Formula  Symmetry  Theory  Result
CuNi3Se6  R3  r²SCAN  number of electrons in occupied 3d states per Cu atom 9.6; centroid of the occupied Cu 3d PDOS (EF = 0) -3.12 eV; number of electrons in occupied 3d states per Ni atom 8.6; centroid of the occupied Ni 3d PDOS (EF = 0) -2.48 eV; number of electrons in occupied 4p states per Se atom 4.4; centroid of the occupied Se 4p PDOS (EF = 0) -3.74 eV
CuMn2F9  C2/m  r2SCAN+U  formation energy from the elements -2.39 eV per atom
Ba3EuNb2O9  P-3m1  r²SCAN  number of electrons in occupied 5p states per Ba atom 5.9; centroid of the occupied Ba 5p PDOS (EF = 0) -14.16 eV; number of electrons in occupied 5d states per Eu atom 1.1; centroid of the occupied Eu 5d PDOS (EF = 0) -5.49 eV; number of electrons in occupied 4f states per Eu atom 6.7; centroid of the occupied Eu 4f PDOS (EF = 0) -0.34 eV
RbTl3Br6  P21/c  r2SCAN+rVV10  Vzz at the Rb nucleus 3.07 ×10²¹ V/m²; EFG asymmetry (Rb) 0.62; unsigned quadrupole coupling constant (QCC) of Rb 9.92 MHz; Rb NQR frequency ν_NQR (highest line) 5.27 MHz
MnCu3Zn6  P2_1/m  r²SCAN  number of electrons in occupied 3d states per Mn atom 5.7; centroid of the occupied Mn 3d PDOS (EF = 0) -3.29 eV; number of electrons in occupied 3d states per Cu atom 9.8; centroid of the occupied Cu 3d PDOS (EF = 0) -3.37 eV; number of electrons in occupied 3d states per Zn atom 10; centroid of the occupied Zn 3d PDOS (EF = 0) -7.79 eV
Ti6CuGa2  P-62m  r²SCAN  Ti 3d PDOS at EF (states/eV/Ti atom) 0.81; Cu 3d PDOS at EF (states/eV/Cu atom) 0.11; Ga 4s PDOS at EF (states/eV/Ga atom) 0.007; Ga 4p PDOS at EF (states/eV/Ga atom) 0.17
Y5P4Se  Immm  r²SCAN  width of the energy range where the principal components of Re ε differ in sign 0.00 eV; mean imaginary part of the interband dielectric function from 800 to 2500 nm 2.2
CaEuAuAs  F-43m  r²SCAN  distance between the nearest calcium and arsenic atoms 3.17 Å; distance between the nearest calcium and gold atoms 3.17 Å; distance between the nearest europium and gold atoms 3.17 Å